First-principles data

With MS2, we obtain for a neutral Si-on-Ni antisite defect in CaF2-type NiSi2 (24-atom cell, Si-rich growth conditions) (remark: doubtful: it includes the strain energy of another functional's geometry) a formation enthalpy of 2.49 eV.